First-principles data

* N_O with an additional F near the a-SiO2/a-InGaZnO4 interface, model 2, 6.4 Å from interface 1 on the amorphous InGaZnO4 side: TASK (remark: one site in one model; a metastable level in HSE06; includes a wider rearrangement of the stack; the same calculation in HSE06 missed its lab check) transition level above valence band of amorphous InGaZnO4 (+1/0) 1.06 eV
* an O vacancy with added 2 H near the interface of amorphous Al2O3 on amorphous InGaZnO4, 0.7 Å into the amorphous InGaZnO4 from interface 2: HSE06 (remark: one site in one model; a metastable level; this method missed its lab check) transition level above valence band of amorphous InGaZnO4 (+1/0) 1.43 eV